Computed values

Ru-Rh-Al compound Ru4RhAl5 (P4/mmm, no. 123), Fe dopant on a Ru site (Fe_Ru) (site 1 of 2), substitution level 1/16 by r²SCAN → substitution energy E_sub 0.82 eV
Cu3Au-type Ni3Sn, Ag dopant on a Sn site (Ag_Sn), substitution level 1/8 by PBEsol → substitution energy E_sub 2.18 eV
CaPd4Ge2 (calcium palladium germanide) (P42/mnm, no. 136), Ag dopant on a Pd site (Ag_Pd), substitution level 1/16 by optB88-vdW (remark: doubtful: it includes the strain energy of another functional's geometry) → substitution energy E_sub 0.88 eV
W-Mo-Rh-Al compound WMoRhAl5 (P4/mmm, no. 123), Cd dopant on an Al site (Cd_Al) (next to 6 Al, 2 Mo, 2 Rh and 2 W), substitution level 1/20 by MACE-MPA-0 (machine-learned potential) → substitution energy E_sub 0.49 eV
ε-GaSe, Hf dopant on a Ga site (Hf_Ga) (site 1 of 2), substitution level 1/16 by MACE-MPA-0+D3(BJ) (machine-learned potential) → substitution energy E_sub 0.13 eV
La-Sc-Ti-Ir compound LaScTiIr2 (I-4m2, no. 119), Zr dopant on a Sc site (Zr_Sc), substitution level 1/5 by AM05 (remark: doubtful: it includes the strain energy of another functional's geometry) → substitution energy E_sub 0.09 eV
Sr2Pt3AuSi4 (P-4m2), Hg substituting for Au, 1 in 4 by N12 → substitution energy E_sub 0.85 eV
ordered Sn0.125Si0.875 (Pmm2, no. 25), P dopant on a Si site (P_Si) (site 4 of 7), substitution level 1/28 by mBEEF (remark: doubtful: it includes the strain energy of another functional's geometry) → substitution energy E_sub 0.52 eV